DFT results

aqueous wet-etch step in which HF breaks the Ge-H bond of Ge(GeH₃)F₂-H (a cluster model for germanium), 3 further explicit waters, etchant at 1 mol/L, associative path | ωB97M-V/SMD//B3LYP-D4 (remark: this method missed its lab check) | relative electronic energy of the pre-reactive complex (separated reactants set to zero) -23.4 kJ/mol | E_el(TS1) − E_el(separated reactants) for Ge–F bond formation with H transfer -21.9 kJ/mol | electronic energy of the intermediate adduct with respect to the isolated reactants -30.9 kJ/mol | electronic energy change from the separated reactants to the second transition state, in which the Ge–H bond is cleaved and H is transferred 74.1 kJ/mol | product complex (PC) electronic energy relative to infinitely separated reactants -38.7 kJ/mol
aqueous cleavage of the B-O bond of B(OH)2-OSi(OH)3 (a cluster model of borosilicate glass) by H2O2 (keeping its O-O bond), 3 further explicit waters, etchant at 1 mol/L, associative path | ωB97M-V/SMD//B3LYP-D4 (remark: this method missed its lab check) | relative electronic energy of the pre-reactive complex (separated reactants set to zero) -50.8 kJ/mol | E_el(TS1) − E_el(separated reactants) for B–O bond formation with H transfer -11.5 kJ/mol | ΔE_el (separated reactants → INT1 adduct) -21.3 kJ/mol | electronic energy of TS2 (H transfer) relative to the separated reactants -6.2 kJ/mol | E_el(INT2, adduct) − E_el(separated reactants) -13.2 kJ/mol | electronic energy of the boron–oxygen bond cleavage transition state (TS3) referenced to the infinitely separated reactants -12.4 kJ/mol
OH⁻-induced splitting of the Si–Si linkage in SiH₂(SiH₃)-SiH₃ (a molecular model of silicon) in water with N(CH₃)₄⁺ present, 3 further explicit waters, etchant at 1 mol/L, its parts already together, associative path | ωB97M-V/SMD//B3LYP-D4 (remark: this method missed its lab check) | relative electronic energy of the pre-reactive complex (separated reactants set to zero) -22.6 kJ/mol | ΔE_elec of TS1 (Si-O formation) vs. separated reactants -20.8 kJ/mol | ΔE_el (separated reactants → INT1 adduct) -35.4 kJ/mol | ΔE_el(separated reactants → IM2, bond broken and new group on the central atom) -24.9 kJ/mol | TS3 electronic energy (H transfer, vs. free reactants) -17.5 kJ/mol | product complex (PC) electronic energy relative to infinitely separated reactants -122.3 kJ/mol
silicon nitride wet-etch step in which aqueous HF with HCl breaks the Si-N bond of the model cluster Si(NH₂)₂F-NHSiH₃, 3 further explicit waters, etchant at 1 mol/L, its parts already together, associative path | ωB97M-V/SMD//B3LYP-D4 (remark: this method missed its lab check) | relative electronic energy of the pre-reactive complex (separated reactants set to zero) -83.9 kJ/mol | E_el(TS1) − E_el(separated reactants) for Si–F bond formation with H transfer -82.2 kJ/mol | ΔE_el (separated reactants → INT1 adduct) -145.4 kJ/mol | electronic energy of TS2 (H transfer) relative to the separated reactants -122.8 kJ/mol | E_el(INT2, adduct) − E_el(separated reactants) -153.1 kJ/mol | third-transition-state electronic energy ΔE measured from the isolated reactants (Si–O bond making) -139.8 kJ/mol
the aqueous oxidation of the Si-H bond of Si(OSiH3)(SiH3)(OH)-H (a cluster model of silicon with oxygen) by H2O2, 3 further explicit waters, etchant at 1 mol/L, multistep oxidation | ωB97M-V/SMD//B3LYP-D4 (remark: this method missed its lab check) | relative electronic energy of the pre-reactive complex (separated reactants set to zero) -33.7 kJ/mol | E_el(TS1) − E_el(separated reactants) for Si–O bond formation with H transfer 8.4 kJ/mol | electronic energy of the intermediate adduct with respect to the isolated reactants 4.6 kJ/mol | electronic energy of the second transition state relative to the separated reactants (H-O forms, Si-H breaks, O-O breaks and H transfer) 58.8 kJ/mol | product complex (PC) electronic energy relative to infinitely separated reactants -498.6 kJ/mol
aqueous-phase scission of the Si-O linkage by F⁻ in the Si(CH₃)₂F-OSiH₃ cluster representing a low-κ organosilicate dielectric, 3 further explicit waters, etchant at 1 mol/L, associative path | ωB97M-V/SMD//B3LYP-D4 (remark: this method missed its lab check) | relative electronic energy of the pre-reactive complex (separated reactants set to zero) -25.7 kJ/mol | ΔE_elec of TS1 (Si-F formation) vs. separated reactants -26.1 kJ/mol | electronic energy of the intermediate adduct with respect to the isolated reactants -34.6 kJ/mol | electronic energy of TS2 (Si-O bond cleavage) relative to the separated reactants 6.5 kJ/mol | product complex (PC) electronic energy relative to infinitely separated reactants -28.5 kJ/mol
the aqueous cleavage of the Si-Ge bond of SiH(GeH3)F-GeH3 (a cluster model of SiGe) by OH⁻, 3 further explicit waters, etchant at 1 mol/L, associative path | ωB97M-V/SMD//B3LYP-D4 (remark: this method missed its lab check) | relative electronic energy of the pre-reactive complex (separated reactants set to zero) -26.1 kJ/mol | ΔE_el(separated reactants → TS1, Si–O formation + 2 H transfers) -24.3 kJ/mol | ΔE_el (separated reactants → INT1 adduct) -100.3 kJ/mol | electronic energy of TS2 (Si-Ge bond cleavage) relative to the separated reactants -89.4 kJ/mol | ΔE_el(separated reactants → IM2, bond broken and new group on the central atom) -93.3 kJ/mol | TS3 electronic energy (H transfer, vs. free reactants) -69.1 kJ/mol
Si-N bond breaking in silicon nitride (modeled by the cluster Si(NH₂)₃-NH₂) by an aqueous F⁻/NH₄⁺ etchant, 3 further explicit waters, etchant at 1 mol/L, its parts already together, associative path | ωB97M-V/SMD//B3LYP-D4 (remark: this method missed its lab check) | relative electronic energy of the pre-reactive complex (separated reactants set to zero) -48.0 kJ/mol | ΔE_elec of TS1 (Si-F formation) vs. separated reactants -15.2 kJ/mol | ΔE_el (separated reactants → INT1 adduct) -79.3 kJ/mol | E_el(INT2, adduct) − E_el(separated reactants) -79.2 kJ/mol | electronic energy of TS2 (Si-N bond cleavage) relative to the separated reactants -54.1 kJ/mol | product complex (PC) electronic energy relative to infinitely separated reactants -122.5 kJ/mol
aqueous cleavage of the Si-Si bond of Si(AsH2)(SiH3)(OH)-SiH3 (a cluster model of silicon with arsenic) by HF, 3 further explicit waters, etchant at 1 mol/L, associative path | ωB97M-V/SMD//B3LYP-D4 (remark: this method missed its lab check) | relative electronic energy of the pre-reactive complex (separated reactants set to zero) -33.2 kJ/mol | ΔE_el(separated reactants → TS1, Si–F formation + 2 H transfers) 0.8 kJ/mol | electronic energy of the intermediate adduct with respect to the isolated reactants -13.3 kJ/mol | electronic energy of the second transition state relative to the separated reactants (Si-Si breaks and 2 H transfers) 35.3 kJ/mol | product complex (PC) electronic energy relative to infinitely separated reactants -137.5 kJ/mol
reaction of H₃O⁺(aq) with the GeO₂ model cluster Ge(OH)₂F-OGe(OH)₃ that hydrolyzes the Ge–O bond, 3 further explicit waters, etchant at 1 mol/L, associative path | ωB97M-V/SMD//B3LYP-D4 (remark: this method missed its lab check; probably too high, as the hydronium must stay beside the bond) | relative electronic energy of the pre-reactive complex (separated reactants set to zero) -58.9 kJ/mol | ΔE_elec of TS1 (Ge-O formation) vs. separated reactants -42.0 kJ/mol | ΔE_el (separated reactants → INT1 adduct) -62.3 kJ/mol | electronic energy of TS2 (H transfer) relative to the separated reactants -36.7 kJ/mol | E_el(INT2, adduct) − E_el(separated reactants) -40.0 kJ/mol | TS3 electronic energy (H transfer, vs. free reactants) -40.5 kJ/mol
aqueous cleavage of the Ge-O bond of GeH(GeH3)2-OH (a cluster model of germanium) by HF2⁻, 3 further explicit waters, etchant at 1 mol/L, associative path | ωB97M-V/SMD//B3LYP-D4 (remark: this method missed its lab check) | relative electronic energy of the pre-reactive complex (separated reactants set to zero) -36.2 kJ/mol | ΔE_el(separated reactants → TS1, Ge–F formation + 2 H transfers) -3.8 kJ/mol | ΔE_el (separated reactants → INT1 adduct) -17.6 kJ/mol | ΔE(TS2, 2 H transfers) relative to separated reactants -2.7 kJ/mol | E_el(INT2, adduct) − E_el(separated reactants) -42.9 kJ/mol | product complex (PC) electronic energy relative to infinitely separated reactants -55.1 kJ/mol
Ge–Si oxidation by HO₂⁻(aq) in SiGe modeled as the GeH₂(SiH₃)-SiH₃ cluster, no further explicit waters, etchant at 1 mol/L, multistep oxidation | ωB97M-V/SMD//B3LYP-D4 (remark: this method missed its lab check; with so few waters the separated reactants lie too high, so the etchant seems too reactive) | relative electronic energy of the pre-reactive complex (separated reactants set to zero) -10.6 kJ/mol | ΔE_elec of TS1 (Si-O formation) vs. separated reactants -12.2 kJ/mol | electronic energy of the intermediate relative to the separated reactants (with the bond whole) -61.5 kJ/mol | electronic energy of the second transition state relative to the separated reactants (Ge-O forms, Ge-Si breaks and O-O breaks) -27.0 kJ/mol | product complex (PC) electronic energy relative to infinitely separated reactants -474.1 kJ/mol
the aqueous cleavage of the In-O bond of In(OH)2(H2O)-OGa(OH)2(H2O) (a cluster model of an oxide of In, Ga, Zn or Sn, such as IGZO or ITO) by H3PO4, 3 further explicit waters, etchant at 1 mol/L, a path on which the metal first binds the new group | ωB97M-V/SMD//B3LYP-D4 (remark: this method missed its lab check; includes the metal's uptake of water; the metal may hold too few waters; forms with a further bridge, which can be much lower, were left out) | relative electronic energy of the pre-reactive complex (separated reactants set to zero) -169.3 kJ/mol | ΔE_elec of TS1 (In-O formation) vs. separated reactants -138.2 kJ/mol | electronic energy of the first intermediate (bond intact, new non-water ligand on the metal) relative to the separated reactants -152.3 kJ/mol | ΔE(TS2, 2 H transfers) relative to separated reactants -140.1 kJ/mol | relative electronic energy of intermediate 2 with the bond uncleaved and a new ligand other than water at the metal center (separated reactants = 0) -183.5 kJ/mol | electronic energy of the indium–oxygen bond cleavage transition state (TS3) referenced to the infinitely separated reactants -123.2 kJ/mol
oxidation of the In–P bond in the InP cluster model InCl₂(H₂O)-PH₂ by H₂O₂ in aqueous solution, 3 further explicit waters, etchant at 1 mol/L, multistep oxidation | ωB97M-V/SMD//B3LYP-D4 (remark: this method missed its lab check; includes the metal's uptake of water; the metal may hold too few waters) | relative electronic energy of the pre-reactive complex (separated reactants set to zero) -48.9 kJ/mol | electronic energy of the first transition state relative to the separated reactants (H transfer) 38.1 kJ/mol | electronic energy of the first intermediate relative to the separated reactants (with the bond whole and no new group other than water on the metal) -27.2 kJ/mol | electronic energy of the second transition state relative to the separated reactants (In-O forms and H transfer) 29.0 kJ/mol | relative electronic energy of intermediate 2 with the bond uncleaved and a new ligand other than water at the metal center (separated reactants = 0) -33.5 kJ/mol | product complex (PC) electronic energy relative to infinitely separated reactants -395.6 kJ/mol
Si–N bond rupture upon HF attack on the silicon nitride model compound Si(OH)₃-NHSi(OH)₃ in aqueous media, 3 further explicit waters, etchant at 1 mol/L, associative path | ωB97M-V/SMD//B3LYP-D4 (remark: this method missed its lab check) | relative electronic energy of the pre-reactive complex (separated reactants set to zero) -49.9 kJ/mol | ΔE_elec of TS1 (Si-F formation) vs. separated reactants -33.7 kJ/mol | electronic energy of the intermediate adduct with respect to the isolated reactants -94.7 kJ/mol | electronic energy of TS2 (Si-N bond cleavage) relative to the separated reactants -75.2 kJ/mol | product complex (PC) electronic energy relative to infinitely separated reactants -107.1 kJ/mol
the aqueous cleavage of the Ga-O bond of Ga(OH)2(H2O)-OGa(OH)2(H2O) (a cluster model of Ga2O3) by acid hydrolysis with H3O⁺, 3 further explicit waters, etchant at 1 mol/L, hydrolysis | ωB97M-V/SMD//B3LYP-D4 (remark: this method missed its lab check; includes the metal's uptake of water; the metal may hold too few waters; forms with a further bridge, which can be much lower, were left out) | relative electronic energy of the pre-reactive complex (separated reactants set to zero) -112.8 kJ/mol | ΔE‡ for Ga–O cleavage relative to separated reactants -68.5 kJ/mol | product complex (PC) electronic energy relative to infinitely separated reactants -86.3 kJ/mol